r2SCAN gives the P-Mg pair (P_C–Mg_Si) in 4H-SiC (P6₃mc) (4H, Q = +1, close to C_3v symmetry) (remark: the ground state's spin is unsure) a mean Mg–C distance over 3 neighbors of the defect Mg atom in a 96-site cell with one k-point of 2.073 angstrom and a net integrated spin magnetization of 2 μB.